{"formula": "disilver selenide(010)", "sg": "Pnma", "case": "thickness t = 9.6 Å", "xc": "rVV10", "electron affinity [eV]": 4.60}